Computed values

Co16W6Si7 (Fm-3m, no. 225) by r²SCAN -> energy of formation -0.21 eV/atom
WXeOF6 (P1) by r2SCAN+D4 -> energy of formation -2.08 eV/atom
V2Mn3Li2Cl12 (C2/m, no. 12) by PBE -> energy of formation -1.25 eV/atom
Al3Pd5Ba (Cmcm, no. 63) by r²SCAN -> energy of formation -0.75 eV/atom
FeRaO3 (R-3m, no. 166) by r2SCAN+U -> energy of formation -2.12 eV/atom
distorted rutile MoO2, non-spin-polarized by r2SCAN+U+rVV10 -> energy of formation -1.88 eV/atom; vs measured: MoO2 (P21/c): formation enthalpy -583.7 kJ/mol (298 K, nonstoichiometric compound)
BiPd (P6_3/mmc, no. 194) by r²SCAN -> energy of formation -0.30 eV/atom
LaGeI (P-3m1, no. 164) by r2SCAN+rVV10 -> energy of formation -1.29 eV/atom
AlTaZr2B8 (P6/mmm, no. 191) by r²SCAN -> energy of formation -0.69 eV/atom
LuSi2 (I41/amd) by PBE -> energy of formation -0.48 eV/atom
Bi2Ge5Te8 (P-3m1) by r2SCAN+rVV10 -> energy of formation -0.10 eV/atom
MnTl2Se4 (I-4c2, no. 120) by r²SCAN -> energy of formation -0.38 eV/atom
SnNi2F6 (P-31m, no. 162) by r2SCAN+rVV10 -> energy of formation -2.27 eV/atom
CoSrI4 (I4_1/a, no. 88) by r2SCAN+U+rVV10 -> energy of formation -1.07 eV/atom
FeOF (Pmn2_1, no. 31) by PBEsol -> energy of formation -1.69 eV/atom
Mo2MnSi2 (P4/mbm) by r²SCAN -> energy of formation -0.38 eV/atom